Calculated properties

Q: What does r2SCAN+rVV10 on rev-vdW-DF2 geometries give for an ordered monolayer of the thiol C18H38S (R-SH → RS* + H*, R = octadecyl, H* on a surface anion) on bare tetragonal SrTiO3(001), SrO-ended (4.95 molecules per nm², 3 per cell) (remark: not checked against measurements; protons moved, so the layer isn't quite the equation's product)?
A: The reaction energy per molecule (from the uncoated surface and the gas, negative if favourable) is -2.73 eV.

Q: What does ωB97M-V/SMD//B3LYP-D4 give for the first transition state in the wet etching of ScN by F⁻(aq), modeled as Sc-N bond breaking in the Sc(OH)₂(H₂O)-NHSc(OH)₂(H₂O) cluster (3 further explicit waters, etchant at 1 mol/L, a path on which the metal first binds the new group; at this point: Sc-F forms)?
A: The Sc-F Wiberg bond order (forming bond) is 0.14.

Task: estimate the r2SCAN+rVV10 result for the reaction SiH2Cl* → SiH2* + Cl* (decomposition of an adsorbed fragment; the group's Cl moves to a surface Ge atom that is three or more bonds from its site, and its Si atom bonds to a surface Ge atom that is two bonds from its site) at the two atoms of one dimer (Ge-SiH2Cl and Ge-Cl) on otherwise clean Ge(001)-2×1, strained by +1.5% in its plane (2.64 nm² cell) (remark: a state with two lone dangling bonds may have a lower, spin-polarized form).
Answer: zero-point correction to the reaction energy -0.02 eV

Q: What does HSE give for Y on Hf's site next to interstitial H in monoclinic HfO2 in P21/c (charge +1, spin 1/2, about C1 symmetry)?
A: The net spin on all the H atoms is 0.00 electrons, the net spin on all the Hf atoms is -0.03 electrons, the net spin on all the O atoms is 1.04 electrons and the net spin on all the Y atoms is 0.00 electrons.